Computed values

Q: What does r²SCAN+rVV10 with HSE06 band edges give for ruthenium(0001) on zirconia(−111) (baddeleyite type)?
A: The electron barrier height is 1.75 eV.